Calculated properties

compound  symmetry  system  functional  workfunction [eV]
orthorhombic NaPd3Si2  Imma  (011) slab  PBEsol  3.4
PrPd5Zn2  I4/mmm  (116) surface  PBEsol  4.1